* CdMoO6Se (space group P2_1): r2SCAN+rVV10 magnetic moment 0.00 μB/atom
* NaGaS2 (space group I-42d): HSEsol magnetic moment 0.00 μB/atom
* Zr<sub>3</sub>Pt (space group #223): r2SCAN magnetic moment 0.00 μB/atom
* CsNbTeO<sub>6</sub> (space group #74): r2SCAN magnetic moment 0.00 μB/atom
* CoNi<sub>2</sub>ZnAl<sub>2</sub> (space group #123): r2SCAN magnetic moment 0.00 μB/atom
* V2Si2B2O8(BO3) (space group R32): PBE magnetic moment 0.28 μB/atom
* Li<sub>2</sub>AlGe (space group #216): PBE magnetic moment 0.00 μB/atom
* MgTiTeO6 (space group P42nm): r2SCAN magnetic moment 0.00 μB/atom
* K<sub>2</sub>Zn<sub>3</sub>Si<sub>2</sub>Se<sub>8</sub> (space group #5): r2SCAN+rVV10 magnetic moment 0.00 μB/atom
* KSi<sub>2</sub>O<sub>3</sub>N (space group #4): r2SCAN magnetic moment 0.00 μB/atom
* WBe5 (space group F-43m): r2SCAN magnetic moment 0.00 μB/atom
* Na<sub>2</sub>V<sub>3</sub>O<sub>6</sub> (space group #8): r2SCAN magnetic moment 0.45 μB/atom
* Li<sub>3</sub>NpN<sub>3</sub> (space group #221): r2SCAN magnetic moment 0.00 μB/atom
* NaCaN4 (space group I41/amd): r2SCAN+rVV10 magnetic moment 0.00 μB/atom
* PBr<sub>2</sub>Cl (space group #62): r2SCAN+D4 magnetic moment 0.00 μB/atom
* Hf<sub>2</sub>IrGe (space group #59): PBE magnetic moment 0.00 μB/atom